Calculated properties

1. Fe3SnGe in R-3m, (10-11) surface, 8.5 Å film: PBEsol γ_surf 1.5 J m⁻²
2. orthorhombic sodium platinum sulfide (Na2PtS2) in #36, (100) surface plane, film thickness 3.6 Å: r2SCAN+rVV10 γ_surf 0.8 J m⁻²
3. trigonal sodium lithium tantalum sulfide (NaLiTa2S4) in #164, (10-10) surface plane, film thickness 11.6 Å: PBEsol γ_surf 1.5 J m⁻²
4. orthorhombic bismuth gallium oxide (BiGaO3) in #26, (010) surface plane, film thickness 11.8 Å: r2SCAN γ_surf 1.1 J m⁻²
5. rhombohedral scandium molybdenum oxide (ScMoO2) in #166, (10-10) surface plane, film thickness 3.5 Å: r2SCAN (remark: doubtful: it includes the strain energy of another functional's geometry) γ_surf 1.5 J m⁻²
6. rhombohedral Co2CuSn4 intermetallic in #166, (10-11) surface plane, film thickness 10.5 Å: r2SCAN+rVV10 γ_surf 1.3 J m⁻²
7. orthorhombic Hf6CoPd2 intermetallic in #38, (010) surface plane, film thickness 20.6 Å: PET-OMat-S (machine-learned potential) γ_surf 1.4 J m⁻²
8. tetragonal Tl2CdGeSe4 in #121, (001) surface plane, film thickness 6.7 Å: r2SCAN+rVV10+SOC γ_surf 0.9 J m⁻²
9. MgZn4Se4Te in Imm2, (010) surface, 8.2 Å film: PET-OMat-S (machine-learned potential) γ_surf 0.3 J m⁻²
10. tetragonal Ta4FeRh intermetallic in #124, (101) surface plane, film thickness 7.8 Å: PBEsol γ_surf 2.9 J m⁻²
11. orthorhombic gallium aluminum arsenide (GaAl2As3) in #31, (100) surface plane, film thickness 12.1 Å: PBEsol+D3(BJ) (remark: doubtful: it includes the strain energy of another functional's geometry) γ_surf 1.0 J m⁻²
12. rhombohedral SrMgNiGa intermetallic in #160, (11-20) surface plane, film thickness 4.2 Å: HSE06 (remark: doubtful: it includes the strain energy of another functional's geometry) γ_surf 0.8 J m⁻²
13. hexagonal V2W intermetallic in #194, (10-10) surface plane, film thickness 8.5 Å: PBEsol γ_surf 3.2 J m⁻²
14. hexagonal Be2Ru intermetallic in #194, (10-10) surface plane, film thickness 3.7 Å: r2SCAN+SOC (remark: doubtful: it includes the strain energy of another functional's geometry) γ_surf 3.1 J m⁻²
15. cubic RhNiZn2 intermetallic in #225, (110) surface plane, film thickness 6.2 Å: LDA (remark: doubtful: it includes the strain energy of another functional's geometry) γ_surf 2.1 J m⁻²
16. tetragonal Ti2TaFe intermetallic in #123, (110) surface plane, film thickness 10.5 Å: PET-OMat-S (machine-learned potential) γ_surf 2.0 J m⁻²
17. D019 Ti3Al, (10-11) surface plane, film thickness 13.5 Å: HISS γ_surf 2.4 J m⁻²
18. orthorhombic Hf4TiC2N3 in #71, (010) surface plane, film thickness 9.0 Å: r2SCAN+SOC (remark: doubtful: it includes the strain energy of another functional's geometry) γ_surf 1.6 J m⁻²
19. orthorhombic CdHg4SSe4 in #44, (010) surface plane, film thickness 4.3 Å: PET-OMat-S (machine-learned potential) γ_surf 0.1 J m⁻²
20. tetragonal Sc2IrPt intermetallic in #123, (110) surface plane, film thickness 4.5 Å: N12 (remark: doubtful: it includes the strain energy of another functional's geometry) γ_surf 1.5 J m⁻²
21. orthorhombic Zr5FePt2 intermetallic in #55, (100) surface plane, film thickness 10.7 Å: HSE06 (remark: doubtful: it includes the strain energy of another functional's geometry) γ_surf 1.6 J m⁻²
22. tetragonal barium titanium rhodium phosphide (BaTiRhP2) in #119, (100) surface plane, film thickness 5.9 Å: PBEsol γ_surf 1.5 J m⁻²
23. monoclinic yttrium palladium germanide (Y2PdGe) in #11, (100) surface plane, film thickness 10.8 Å: HSE06 (remark: doubtful: it includes the strain energy of another functional's geometry) γ_surf 0.9 J m⁻²
24. trigonal BaSr intermetallic in #164, (10-10) surface plane, film thickness 14.7 Å: r2SCAN γ_surf 0.4 J m⁻²